## tetragonal CdAg$_{2}$GeS$_{4}$ in I$\bar{4}$2m
DFT-HSE06 results
lattice constant a: 5.620 Å
lattice constant c: 11.78 Å
density: 4.721 g/cm³
mean distance to the nearest neighbour: 2.357 Å
shortest distance from S to its first shell of neighbours: 2.233 Å
longest distance from S to its first shell of neighbours: 2.569 Å
experiment: CdAg2GeS4 (orthorhombic): density = 4.827 g/cm³ (calculated from X-ray cell)

## Ba2InO3Br in P4/nmm, +2% biaxial strain in the (001) plane
DFT-r2SCAN results
lattice constant a: 4.346 Å
lattice constant c: 15.29 Å
density: 5.950 g/cm³
mean distance to the nearest neighbour: 2.440 Å
shortest distance from In to its first shell of neighbours: 2.075 Å
longest distance from In to its first shell of neighbours: 2.197 Å